| compound | system | theory | remark | NQCC C_Q for ¹⁷O [MHz] | quadrupolar asymmetry parameter ηQ |
|---|---|---|---|---|---|
| amorphous InGaZnO4 of low density (5.53 g/cm³) | O atom (bonded to 2 In and 2 Ga; 3.70 Å from the defect) at interstitial H (charge -1; as H on metal; nearest metals Ga at 1.6 Å, Zn at 2.0 Å, Ga at 2.6 Å, Zn at 3.1 Å and In at 3.2 Å) | r²SCAN | such values missed their lab check; a learned potential made the glass; usually not the lowest form at this charge | 4.15 | 0.36 |